[r2SCAN+rVV10] SnGeO2 in P4/nmm, (001) plane strained biaxially by +3%: elastic strain energy = 17.61 meV/atom, mean biaxial stress (tension positive) = 6.031 GPa
[PET-MAD-S 1.6 (machine-learned potential)] CaZrRh2In10 in Pmmm, -3.6% uniaxial deformation along [001], cell otherwise fixed: elastic strain energy = 11.25 meV/atom, stress along the uniaxial loading direction (positive for tension) = -4.616 GPa
[optB86b-vdW] γ-CuBr in F-43m, [111] axis strained uniaxially by -1%: elastic strain energy = 0.288 meV/atom, stress along the uniaxial loading direction (positive for tension) = -0.406 GPa
[PET-OMat-S (machine-learned potential)] ZrMo3Fe3Ge6 in Cmm2, +2.4% shear deformation between [010] and [100] (remark: not the ground state): elastic strain energy = 2.338 meV/atom, shear stress = 2.038 GPa
[GFN1-xTB (tight binding)] CoNiSi4 in R-3m, [11-20] axis strained uniaxially by +2%: elastic strain energy = 1.681 meV/atom, stress along the uniaxial loading direction (positive for tension) = 1.906 GPa
[PBEsol] alpha-WB in I41/amd, -1% uniaxial strain along [110]: elastic strain energy = 2.004 meV/atom, stress along the uniaxial loading direction (positive for tension) = -6.049 GPa
[SevenNet-l3i5 (machine-learned potential)] InGaN2 in P3m1, [11-20] axis strained uniaxially by -1%: elastic strain energy = 0.745 meV/atom, stress along the uniaxial loading direction (positive for tension) = -1.738 GPa
[PET-MAD-S 1.6 (machine-learned potential)] Sn2P in I4_1/amd, (001) plane strained biaxially by +0.75%: elastic strain energy = 0.789 meV/atom, mean biaxial stress (tension positive) = 0.706 GPa
[PET-OMat-S (machine-learned potential)] W2Al in P42/mnm, -0.5% biaxial strain in the (110) plane: elastic strain energy = 1.233 meV/atom, mean biaxial stress (tension positive) = -2.512 GPa
[MACE-MPA-0 (machine-learned potential)] RuFeTe4 in P2/m, [010] axis strained uniaxially by -1%: elastic strain energy = 1.055 meV/atom, stress along the uniaxial loading direction (positive for tension) = -1.478 GPa
[SevenNet-l3i5 (machine-learned potential)] Mg2AuCu3 in R-3m, (0001) plane strained biaxially by +0.75%: elastic strain energy = 0.715 meV/atom, mean biaxial stress (tension positive) = 0.967 GPa
[PET-OMat-S (machine-learned potential)] TaTiN2 in Imm2, (010) plane strained biaxially by +2%: elastic strain energy = 16.63 meV/atom, mean biaxial stress (tension positive) = 12.47 GPa
[LDA] Cu2In2SSe3 in C2, under biaxial strain of +4.5% in the (100) plane, other dimensions fixed (remark: doubtful): elastic strain energy = 38.50 meV/atom
[PET-OMAD-S (machine-learned potential)] SrCa2F6 in I4/mmm, [100] axis strained uniaxially by -1.5%: elastic strain energy = 0.943 meV/atom, stress along the uniaxial loading direction (positive for tension) = -1.447 GPa
[PBEsol] ScAlN2 in C2/m, -3% uniaxial strain along [001]: elastic strain energy = 11.17 meV/atom, stress along the uniaxial loading direction (positive for tension) = -12.38 GPa
[PBEsol] AuCuSn8 in C222, [100] axis strained uniaxially by +1%: elastic strain energy = 0.427 meV/atom, stress along the uniaxial loading direction (positive for tension) = 0.629 GPa